Simulation summary

## splitting of molecularly adsorbed B2 into 2 B adatoms on Al/Ni-terminated NiAl(110)
harmonic transition-state theory on rev-vdW-DF2 results
remark: this method missed its lab check on barriers; the surface itself rearranges; the saddle has no imaginary mode on a rigid slab
log10(kf/s⁻¹) at 200 °C: 2.2
log10(kf/s⁻¹) at 300 °C: 4.1
log10(kf/s⁻¹) at 400 °C: 5.4

## MoO(OH)I2(a) → MoO2I2(a) + H(a) on the Mo(110) facet
harmonic transition-state theory on optB88-vdW//rev-vdW-DF2 results
remark: the same calculation in rev-vdW-DF2 missed its lab check on barriers
log10(kf/s⁻¹) at 200 °C: 7.6
log10(kf/s⁻¹) at 300 °C: 8.5
log10(kf/s⁻¹) at 400 °C: 9.1
log10 of the reverse rate constant in s⁻¹ at 300 °C, per site at unit coverages: -0.9

## step from cyclo[C(C)CHCHCHCH]* and O* (initial state) to cyclo[C(C)CCHCHCH]* and OH* (final state) on the Ru(0001) facet
harmonic transition-state theory on r2SCAN+rVV10//rev-vdW-DF2 results
remark: the same calculation in rev-vdW-DF2 missed its lab check on barriers
log10 k_fwd (s⁻¹ per site, unit coverages) at 200 °C: -5.7
log10 k_fwd (s⁻¹ per site, unit coverages) at 300 °C: -2.4
log10 k_fwd (s⁻¹ per site, unit coverages) at 400 °C: 0.0
log10 of the reverse rate constant in s⁻¹ at 300 °C, per site at unit coverages: 5.9

## reaction BCl* + H* → HCl* + B* on Rh(111)
harmonic transition-state theory on optB88-vdW//rev-vdW-DF2 results
remark: the same calculation in rev-vdW-DF2 missed its lab check on barriers
log10 k_fwd (s⁻¹ per site, unit coverages) at 200 °C: -8.3
log10 k_fwd (s⁻¹ per site, unit coverages) at 300 °C: -4.5
log10 k_fwd (s⁻¹ per site, unit coverages) at 400 °C: -1.8
log10 of the reverse rate constant in s⁻¹ at 300 °C, per site at unit coverages: 9.5

## reaction TiF* + H* → Ti* + HF* on Al-terminated γ-TiAl(110)
harmonic transition-state theory on rev-vdW-DF2 results
remark: this method missed its lab check on barriers; the saddle is only one stage's, and another may be higher; DFT didn't follow the whole path
log10 k_fwd (s⁻¹ per site, unit coverages) at 200 °C: -13.9
log10 k_fwd (s⁻¹ per site, unit coverages) at 300 °C: -9.1
log10 k_fwd (s⁻¹ per site, unit coverages) at 400 °C: -5.8
log10 of the reverse rate constant in s⁻¹ at 300 °C, per site at unit coverages: 12.3

## the reaction SiFI* → SiF* + I* on Ni/Si-terminated NiSi(010) (axes b < a < c)
harmonic transition-state theory on r2SCAN+rVV10//rev-vdW-DF2 results
remark: the same calculation in rev-vdW-DF2 missed its lab check on barriers
log10(kf/s⁻¹) at 200 °C: 9.5
log10(kf/s⁻¹) at 300 °C: 10.1
log10(kf/s⁻¹) at 400 °C: 10.5
log10 of the reverse rate constant in s⁻¹ at 300 °C, per site at unit coverages: 7.0

## the reaction Ti(C6H6)2* → Ti(cyclo[CCHCHCHCHCH])(C6H6)* + H* on Si-terminated C49-TiSi2(021) (axes a < c < b)
harmonic transition-state theory on optB88-vdW//rev-vdW-DF2 results
remark: the same calculation in rev-vdW-DF2 missed its lab check on barriers
log10(kf/s⁻¹) at 200 °C: 7.0
log10(kf/s⁻¹) at 300 °C: 7.8
log10(kf/s⁻¹) at 400 °C: 8.4
log10 of the reverse rate constant in s⁻¹ at 300 °C, per site at unit coverages: -4.1
log10 of the probability of reaction per surface impingement from the gas at 300 °C: -1.0

## the reaction OOH* → OH* + O* on Cu(111)
harmonic transition-state theory on RPBE//rev-vdW-DF2 results
log10(kf/s⁻¹) at 200 °C: 12.8
log10(kf/s⁻¹) at 300 °C: 12.8
log10(kf/s⁻¹) at 400 °C: 12.8
log10 of the reverse rate constant in s⁻¹ at 300 °C, per site at unit coverages: -7.4

## surface reaction SiHOC(CH3)(CHC(CH3)(O))_ads → acac_ads + SiH_ads on Ir(211), acac: acetylacetonate
harmonic transition-state theory on rev-vdW-DF2 results
remark: this method missed its lab check on barriers
log10(kf/s⁻¹) at 200 °C: 8.0
log10(kf/s⁻¹) at 300 °C: 8.9
log10(kf/s⁻¹) at 400 °C: 9.6
log10 of the reverse rate constant in s⁻¹ at 300 °C, per site at unit coverages: 3.3